Relaxed structures from a DFT study of interstitial F at the Lomer edge dislocation in Ge (Fd-3m)

They can include metastable forms and reference structures, such as a clean host or a free molecule. Learned potentials proposed many of the starting structures, and made any amorphous part.

The defect in the dipole's cell (FGe560), relaxed in r2SCAN:
561
Lattice="19.962 -20.1924 -2.0262 19.9653 20.1924 1.9898 0 0 16.0607" pbc="T T T"
Ge 20.049 -18.035 -0.018
Ge 22.153 -16.592 -0.022
Ge 18.17 -16.549 -0.019
Ge 20.494 -12.271 -0.02
Ge 24.503 -12.27 -0.024
Ge 16.592 -12.211 -0.015
Ge 12.659 -12.087 -0.013
Ge 10.645 -10.766 -0.009
Ge 14.666 -10.766 -0.014
Ge 18.564 -10.793 -0.017
Ge 22.501 -10.819 -0.023
Ge 26.569 -10.844 -0.026
Ge 8.644 -6.776 -0.007
Ge 12.64 -6.775 -0.012
Ge 16.519 -6.61 -0.015
Ge 20.396 -6.489 -0.021
Ge 24.433 -6.446 -0.024
Ge 28.563 -6.31 -0.027
Ge 32.656 -6.311 -0.029
Ge 10.642 -5.479 -0.009
Ge 6.778 -5.269 -0.007
Ge 14.507 -5.269 -0.011
Ge 18.356 -5.056 -0.018
Ge 22.337 -5.03 -0.021
Ge 26.402 -4.947 -0.019
Ge 34.815 -4.949 -0.025
Ge 30.609 -4.791 -0.047
Ge 9.395 -1.314 -0.009
Ge 11.888 -1.315 -0.008
Ge 5.636 -0.823 -0.004
Ge 15.646 -0.822 -0.016
Ge 1.606 -0.745 -0.001
Ge 19.68 -0.744 -0.019
Ge 23.727 -0.683 -0.021
Ge 37.492 -0.684 -0.034
Ge 27.833 -0.558 -0.007
Ge 33.391 -0.556 -0.015
F 30.605 -1.685 0.336
Ge 30.614 -3.02 1.747
Ge 19.686 -19.443 1.99
Ge 22.337 -15.158 1.986
Ge 18.359 -15.132 1.989
Ge 20.396 -13.698 1.987
Ge 24.425 -13.737 1.983
Ge 16.521 -13.581 1.993
Ge 10.643 -9.429 1.998
Ge 14.664 -9.426 1.993
Ge 18.564 -9.398 1.991
Ge 22.504 -9.366 1.984
Ge 26.574 -9.339 1.983
Ge 30.608 -9.325 1.98
Ge 8.629 -8.107 2.001
Ge 12.658 -8.106 1.997
Ge 16.591 -7.981 1.993
Ge 20.492 -7.917 1.988
Ge 24.503 -7.915 1.983
Ge 28.58 -7.817 1.99
Ge 10.642 -4.177 1.998
Ge 6.869 -3.907 2.001
Ge 14.415 -3.907 1.996
Ge 18.163 -3.639 1.989
Ge 22.14 -3.595 1.986
Ge 26.236 -3.489 1.995
Ge 34.986 -3.491 1.99
Ge 8.87 -2.603 1.998
Ge 12.414 -2.604 2
Ge 5.193 -2.221 2.004
Ge 16.091 -2.219 1.993
Ge 20.04 -2.153 1.99
Ge 24.052 -2.107 1.986
Ge 37.167 -2.109 1.973
Ge 28.185 -1.968 2.008
Ge 33.038 -1.968 2
Ge 8.274 1.971 2.001
Ge 13.011 1.97 1.995
Ge 4.107 2.112 2.005
Ge 17.18 2.112 1.992
Ge 21.203 2.156 1.988
Ge 25.154 2.219 1.979
Ge 36.067 2.22 1.968
Ge 28.839 2.602 1.974
Ge 32.384 2.601 1.977
Ge 10.642 3.241 1.998
Ge 6.303 3.496 2.001
Ge 14.982 3.495 1.996
Ge 19.099 3.599 1.993
Ge 23.086 3.641 1.99
Ge 26.836 3.904 1.984
Ge 34.387 3.905 1.979
Ge 30.612 4.176 1.981
Ge 8.622 7.832 1.999
Ge 12.669 7.831 1.996
Ge 16.749 7.921 1.994
Ge 20.76 7.919 1.99
Ge 24.661 7.98 1.985
Ge 28.594 8.104 1.982
Ge 10.645 9.342 1.999
Ge 14.682 9.348 1.996
Ge 18.751 9.37 1.993
Ge 22.689 9.399 1.987
Ge 26.589 9.425 1.985
Ge 24.732 13.582 1.985
Ge 16.823 13.744 1.995
Ge 20.856 13.701 1.991
Ge 22.896 15.134 1.989
Ge 18.917 15.161 1.992
Ge 30.609 -4.699 3.865
Ge 20.05 -18.036 3.997
Ge 22.153 -16.591 3.994
Ge 18.175 -16.545 3.999
Ge 20.494 -12.271 3.995
Ge 24.503 -12.271 3.991
Ge 16.592 -12.211 4
Ge 12.659 -12.087 4.003
Ge 10.645 -10.765 4.006
Ge 14.666 -10.766 4.001
Ge 18.564 -10.792 3.999
Ge 22.501 -10.819 3.992
Ge 26.568 -10.845 3.989
Ge 8.644 -6.776 4.008
Ge 12.64 -6.775 4.003
Ge 16.518 -6.61 4
Ge 20.395 -6.489 3.994
Ge 24.427 -6.451 3.993
Ge 28.584 -6.279 3.987
Ge 32.635 -6.28 3.984
Ge 10.642 -5.479 4.006
Ge 6.779 -5.269 4.009
Ge 14.507 -5.268 4.004
Ge 18.355 -5.056 3.997
Ge 22.335 -5.03 3.993
Ge 26.4 -4.961 3.991
Ge 34.817 -4.962 3.985
Ge 9.396 -1.314 4.006
Ge 11.888 -1.315 4.007
Ge 5.637 -0.823 4.012
Ge 15.646 -0.822 4
Ge 1.608 -0.745 4.014
Ge 19.679 -0.744 3.998
Ge 23.721 -0.688 3.995
Ge 37.498 -0.688 3.981
Ge 27.802 -0.546 3.999
Ge 33.42 -0.547 3.992
Ge 7.864 0.554 4.009
Ge 13.419 0.554 4.003
Ge 3.762 0.694 4.013
Ge 17.524 0.694 4
Ge 21.568 0.749 3.997
Ge 25.595 0.835 3.999
Ge 35.628 0.836 3.987
Ge 29.362 1.305 3.98
Ge 31.861 1.304 3.982
Ge 10.644 4.778 4.006
Ge 6.437 4.959 4.009
Ge 14.852 4.958 4.003
Ge 18.915 5.034 3.999
Ge 22.895 5.058 3.996
Ge 26.744 5.267 3.989
Ge 34.476 5.268 3.985
Ge 30.611 5.479 3.987
Ge 8.593 6.312 4.007
Ge 12.694 6.311 4.004
Ge 16.825 6.453 4.002
Ge 20.857 6.492 3.999
Ge 24.734 6.61 3.994
Ge 28.613 6.774 3.991
Ge 32.61 6.775 3.985
Ge 18.751 10.823 4.001
Ge 22.689 10.794 3.995
Ge 26.588 10.765 3.993
Ge 14.681 10.852 4.004
Ge 24.662 12.211 3.993
Ge 16.75 12.275 4.002
Ge 20.761 12.274 3.998
Ge 12.673 12.375 4.013
Ge 19.114 16.595 4
Ge 23.088 16.551 3.997
Ge 21.213 18.038 3.996
Ge 19.682 -19.443 6.005
Ge 22.336 -15.158 6.002
Ge 18.36 -15.13 6.007
Ge 20.397 -13.697 6.003
Ge 24.424 -13.738 5.998
Ge 16.52 -13.582 6.008
Ge 10.643 -9.429 6.013
Ge 14.663 -9.426 6.008
Ge 18.564 -9.398 6.006
Ge 22.502 -9.368 6.001
Ge 26.574 -9.341 5.997
Ge 30.609 -9.326 5.991
Ge 8.629 -8.107 6.016
Ge 12.658 -8.106 6.012
Ge 16.591 -7.981 6.009
Ge 20.492 -7.917 6.003
Ge 24.501 -7.919 5.999
Ge 28.58 -7.817 5.984
Ge 10.642 -4.177 6.014
Ge 6.867 -3.907 6.016
Ge 14.417 -3.907 6.011
Ge 18.168 -3.639 6.004
Ge 22.155 -3.595 6
Ge 26.274 -3.49 5.993
Ge 34.947 -3.492 5.989
Ge 30.611 -3.253 5.95
Ge 8.869 -2.603 6.013
Ge 12.415 -2.604 6.015
Ge 5.19 -2.221 6.019
Ge 16.095 -2.219 6.008
Ge 20.049 -2.153 6.005
Ge 24.074 -2.108 6.001
Ge 37.145 -2.108 5.987
Ge 28.247 -1.965 5.998
Ge 32.973 -1.966 5.991
Ge 8.274 1.97 6.017
Ge 13.011 1.97 6.011
Ge 4.107 2.112 6.021
Ge 17.18 2.111 6.007
Ge 21.203 2.156 6.004
Ge 25.151 2.225 6.005
Ge 36.071 2.227 5.993
Ge 28.84 2.6 5.987
Ge 32.383 2.598 5.989
Ge 10.642 3.241 6.013
Ge 6.303 3.496 6.016
Ge 14.982 3.495 6.011
Ge 19.098 3.6 6.008
Ge 23.082 3.645 6.008
Ge 26.838 3.905 5.997
Ge 34.385 3.905 5.992
Ge 30.612 4.176 5.993
Ge 8.621 7.831 6.014
Ge 12.669 7.831 6.012
Ge 16.75 7.92 6.01
Ge 20.761 7.919 6.006
Ge 24.661 7.981 6.001
Ge 28.594 8.105 5.997
Ge 10.645 9.342 6.011
Ge 14.683 9.346 6.01
Ge 18.751 9.37 6.008
Ge 22.689 9.399 6.003
Ge 26.589 9.425 6.001
Ge 24.733 13.582 6.001
Ge 16.829 13.74 6.012
Ge 20.858 13.701 6.006
Ge 22.897 15.134 6.003
Ge 18.919 15.16 6.006
Ge 20.048 -18.036 8.013
Ge 22.152 -16.592 8.009
Ge 18.17 -16.549 8.012
Ge 20.494 -12.27 8.011
Ge 24.502 -12.272 8.006
Ge 16.591 -12.211 8.015
Ge 12.659 -12.087 8.018
Ge 10.645 -10.765 8.022
Ge 14.665 -10.766 8.016
Ge 18.564 -10.793 8.013
Ge 22.501 -10.82 8.008
Ge 26.568 -10.847 8.003
Ge 8.643 -6.776 8.024
Ge 12.64 -6.775 8.019
Ge 16.519 -6.61 8.016
Ge 20.397 -6.489 8.009
Ge 24.431 -6.448 8.005
Ge 28.562 -6.303 7.995
Ge 32.657 -6.304 7.993
Ge 10.642 -5.479 8.022
Ge 6.778 -5.269 8.024
Ge 14.508 -5.268 8.019
Ge 18.357 -5.056 8.013
Ge 22.339 -5.03 8.009
Ge 26.403 -4.951 8.003
Ge 34.815 -4.953 7.997
Ge 30.609 -4.764 7.978
Ge 9.395 -1.314 8.021
Ge 11.888 -1.315 8.022
Ge 5.635 -0.824 8.027
Ge 15.648 -0.823 8.015
Ge 1.604 -0.746 8.029
Ge 19.683 -0.745 8.012
Ge 23.728 -0.691 8.009
Ge 37.491 -0.691 7.996
Ge 27.834 -0.554 8.006
Ge 33.389 -0.554 7.999
Ge 7.863 0.554 8.024
Ge 13.42 0.554 8.018
Ge 3.76 0.693 8.028
Ge 17.526 0.694 8.015
Ge 21.572 0.748 8.012
Ge 25.607 0.826 8.01
Ge 35.616 0.827 7.997
Ge 29.365 1.317 8.001
Ge 31.858 1.316 8.002
Ge 10.644 4.777 8.021
Ge 6.437 4.959 8.024
Ge 14.852 4.958 8.018
Ge 18.916 5.033 8.015
Ge 22.894 5.059 8.013
Ge 26.746 5.266 8.004
Ge 34.474 5.267 8
Ge 30.611 5.476 8.002
Ge 8.593 6.311 8.021
Ge 12.694 6.31 8.019
Ge 16.826 6.452 8.017
Ge 20.857 6.493 8.015
Ge 24.735 6.609 8.008
Ge 28.614 6.773 8.005
Ge 32.609 6.775 8.001
Ge 18.752 10.821 8.017
Ge 22.689 10.794 8.01
Ge 26.588 10.765 8.008
Ge 14.681 10.851 8.018
Ge 24.662 12.211 8.009
Ge 16.752 12.272 8.017
Ge 20.761 12.273 8.013
Ge 12.673 12.374 8.007
Ge 19.099 16.595 8.014
Ge 23.082 16.551 8.012
Ge 21.204 18.038 8.011
Ge 19.681 -19.444 10.021
Ge 22.336 -15.159 10.017
Ge 18.36 -15.131 10.019
Ge 20.396 -13.698 10.017
Ge 24.424 -13.739 10.013
Ge 16.521 -13.581 10.022
Ge 10.643 -9.429 10.029
Ge 14.664 -9.426 10.023
Ge 18.564 -9.398 10.021
Ge 22.504 -9.367 10.015
Ge 26.573 -9.341 10.009
Ge 30.609 -9.331 10.007
Ge 8.629 -8.107 10.031
Ge 12.658 -8.106 10.027
Ge 16.591 -7.981 10.023
Ge 20.492 -7.917 10.018
Ge 24.503 -7.915 10.014
Ge 28.582 -7.822 10.006
Ge 10.642 -4.177 10.029
Ge 6.867 -3.907 10.031
Ge 14.417 -3.907 10.026
Ge 18.17 -3.639 10.019
Ge 22.157 -3.596 10.016
Ge 26.275 -3.491 10.013
Ge 34.946 -3.493 10.008
Ge 30.612 -3.247 9.997
Ge 8.869 -2.602 10.029
Ge 12.415 -2.604 10.03
Ge 5.189 -2.221 10.034
Ge 16.096 -2.219 10.024
Ge 20.05 -2.153 10.021
Ge 24.075 -2.107 10.018
Ge 37.144 -2.108 10.004
Ge 28.246 -1.965 10.016
Ge 32.975 -1.965 10.009
Ge 8.274 1.97 10.032
Ge 13.012 1.97 10.026
Ge 4.106 2.111 10.036
Ge 17.181 2.111 10.022
Ge 21.205 2.155 10.019
Ge 25.158 2.22 10.018
Ge 36.064 2.222 10.006
Ge 28.839 2.602 10.011
Ge 32.383 2.601 10.013
Ge 10.642 3.241 10.028
Ge 6.302 3.496 10.031
Ge 14.983 3.494 10.026
Ge 19.1 3.599 10.023
Ge 23.086 3.641 10.021
Ge 26.838 3.907 10.013
Ge 34.385 3.907 10.009
Ge 30.612 4.177 10.011
Ge 8.622 7.83 10.028
Ge 12.669 7.83 10.026
Ge 16.751 7.919 10.025
Ge 20.761 7.919 10.022
Ge 24.662 7.981 10.015
Ge 28.595 8.104 10.013
Ge 10.645 9.341 10.024
Ge 14.683 9.345 10.024
Ge 18.751 9.369 10.024
Ge 22.69 9.399 10.018
Ge 26.59 9.425 10.016
Ge 24.732 13.582 10.016
Ge 16.825 13.741 10.024
Ge 20.856 13.701 10.021
Ge 22.895 15.134 10.019
Ge 18.916 15.161 10.021
Ge 20.049 -18.036 12.028
Ge 22.152 -16.592 12.024
Ge 18.172 -16.548 12.025
Ge 20.493 -12.271 12.026
Ge 24.502 -12.271 12.02
Ge 16.592 -12.211 12.031
Ge 12.659 -12.087 12.034
Ge 10.645 -10.766 12.037
Ge 14.665 -10.766 12.031
Ge 18.564 -10.793 12.029
Ge 22.501 -10.819 12.023
Ge 26.568 -10.846 12.018
Ge 8.643 -6.776 12.039
Ge 12.64 -6.775 12.034
Ge 16.52 -6.61 12.031
Ge 20.397 -6.489 12.025
Ge 24.432 -6.448 12.021
Ge 28.564 -6.304 12.012
Ge 32.656 -6.305 12.01
Ge 10.642 -5.479 12.037
Ge 6.778 -5.269 12.039
Ge 14.508 -5.268 12.034
Ge 18.357 -5.056 12.028
Ge 22.339 -5.03 12.025
Ge 26.404 -4.953 12.023
Ge 34.814 -4.954 12.017
Ge 30.609 -4.768 12.011
Ge 9.395 -1.314 12.036
Ge 11.888 -1.315 12.037
Ge 5.635 -0.824 12.042
Ge 15.648 -0.823 12.03
Ge 1.603 -0.746 12.045
Ge 19.684 -0.745 12.028
Ge 23.729 -0.691 12.026
Ge 37.491 -0.691 12.013
Ge 27.833 -0.556 12.03
Ge 33.39 -0.557 12.022
Ge 7.863 0.554 12.04
Ge 13.421 0.554 12.033
Ge 3.759 0.693 12.043
Ge 17.527 0.693 12.03
Ge 21.572 0.748 12.028
Ge 25.608 0.827 12.027
Ge 35.615 0.828 12.014
Ge 29.364 1.316 12.022
Ge 31.859 1.315 12.023
Ge 10.644 4.777 12.036
Ge 6.437 4.959 12.039
Ge 14.852 4.957 12.033
Ge 18.916 5.033 12.03
Ge 22.894 5.058 12.027
Ge 26.744 5.268 12.02
Ge 34.476 5.269 12.016
Ge 30.611 5.478 12.02
Ge 8.593 6.311 12.036
Ge 12.694 6.31 12.034
Ge 16.826 6.452 12.032
Ge 20.857 6.492 12.029
Ge 24.734 6.61 12.023
Ge 28.613 6.774 12.021
Ge 32.609 6.774 12.016
Ge 14.682 10.85 12.03
Ge 18.751 10.823 12.031
Ge 22.689 10.793 12.025
Ge 26.588 10.765 12.023
Ge 24.662 12.21 12.024
Ge 16.75 12.275 12.032
Ge 20.76 12.273 12.028
Ge 12.672 12.37 12.029
Ge 19.097 16.595 12.03
Ge 23.08 16.551 12.027
Ge 21.203 18.038 12.027
Ge 19.683 -19.445 14.035
Ge 22.337 -15.158 14.032
Ge 18.359 -15.132 14.035
Ge 20.396 -13.698 14.033
Ge 24.425 -13.737 14.029
Ge 16.521 -13.582 14.039
Ge 10.643 -9.429 14.043
Ge 14.664 -9.426 14.038
Ge 18.564 -9.398 14.036
Ge 22.504 -9.366 14.03
Ge 26.572 -9.342 14.025
Ge 30.608 -9.33 14.024
Ge 8.629 -8.107 14.047
Ge 12.658 -8.106 14.042
Ge 16.591 -7.981 14.039
Ge 20.492 -7.917 14.033
Ge 24.503 -7.915 14.03
Ge 28.579 -7.823 14.023
Ge 10.642 -4.177 14.044
Ge 6.867 -3.907 14.047
Ge 14.417 -3.907 14.041
Ge 18.169 -3.639 14.034
Ge 22.156 -3.595 14.032
Ge 26.277 -3.486 14.029
Ge 34.944 -3.487 14.024
Ge 30.611 -3.239 14.021
Ge 8.869 -2.603 14.044
Ge 12.415 -2.604 14.045
Ge 5.189 -2.221 14.05
Ge 16.095 -2.219 14.039
Ge 20.049 -2.153 14.036
Ge 24.074 -2.107 14.036
Ge 37.144 -2.108 14.021
Ge 28.252 -1.967 14.038
Ge 32.968 -1.967 14.031
Ge 8.274 1.97 14.047
Ge 13.012 1.97 14.041
Ge 17.18 2.112 14.037
Ge 21.204 2.156 14.034
Ge 25.152 2.221 14.035
Ge 36.07 2.224 14.022
Ge 28.836 2.602 14.032
Ge 32.387 2.601 14.034
Ge 10.642 3.241 14.044
Ge 6.303 3.496 14.046
Ge 14.982 3.495 14.041
Ge 19.099 3.599 14.038
Ge 23.084 3.642 14.034
Ge 26.835 3.906 14.027
Ge 34.388 3.907 14.022
Ge 30.612 4.174 14.026
Ge 8.621 7.83 14.044
Ge 12.669 7.83 14.041
Ge 16.75 7.92 14.039
Ge 20.761 7.919 14.036
Ge 24.662 7.98 14.031
Ge 28.594 8.104 14.028
Ge 10.645 9.341 14.043
Ge 14.683 9.346 14.039
Ge 18.751 9.37 14.039
Ge 22.69 9.399 14.033
Ge 26.589 9.424 14.031
Ge 24.732 13.582 14.031
Ge 16.825 13.742 14.04
Ge 20.856 13.701 14.036
Ge 22.895 15.134 14.034
Ge 18.915 15.161 14.038
Ge 4.107 2.112 14.051
Ge 13.42 0.554 16.048
Ge 17.525 0.694 16.045
Ge 21.569 0.748 16.042
Ge 25.616 0.823 16.034
Ge 35.607 0.824 16.021
Ge 29.366 1.306 16.033
Ge 31.857 1.306 16.035
Ge 14.852 4.958 16.048
Ge 18.915 5.034 16.045
Ge 22.895 5.057 16.042
Ge 26.745 5.266 16.036
Ge 34.476 5.267 16.031
Ge 30.611 5.477 16.033
Ge 12.694 6.311 16.05
Ge 16.825 6.453 16.048
Ge 20.858 6.492 16.044
Ge 24.735 6.609 16.039
Ge 28.613 6.773 16.036
Ge 32.61 6.774 16.031
Ge 14.683 10.849 16.046
Ge 18.751 10.823 16.046
Ge 22.689 10.793 16.04
Ge 26.588 10.765 16.038
Ge 24.662 12.21 16.039
Ge 16.751 12.275 16.048
Ge 20.761 12.273 16.043
Ge 12.674 12.369 16.047
Ge 19.098 16.596 16.046
Ge 23.081 16.551 16.042
Ge 21.204 18.038 16.042
Ge 7.864 0.554 16.055
Ge 3.761 0.693 16.058
Ge 10.644 4.778 16.051
Ge 6.437 4.959 16.054
Ge 8.593 6.312 16.052
